DFT results

When kanonaite (AlMnO5Si) is calculated with r²SCAN+U, the lowest zone-center optical phonon frequency is 132 1/cm.
When trigonal MnS4Zn3 (space group P3m1) is calculated with r²SCAN+rVV10, the lowest zone-center optical phonon frequency is 51 1/cm.